crystal; space group; system; method; remark; result
trigonal ordered Hf0.6Zr0.4Se2; No. 164; -; MACE-MPA-0+D3(BJ) (machine-learned potential); -; "elastic constant C44 12.03 GPa; Poisson's ratio (Voigt–Reuss–Hill average) 0.181"
V3SSe2Te3; -; 2D form; rev-vdW-DF2; doubtful; DOS near E_F (about ±0.2 eV) 0.596 states/eV per atom
orthorhombic Ta3Hf4ZrSi8; No. 25; -; r2SCAN+D3(BJ); -; DOS near E_F (about ±0.4 eV) 0.437 states/eV per atom
monoclinic Ge2SiN4; No. 11; -; PBE0@PBE; -; calculated direct gap E_g,dir 4.800 eV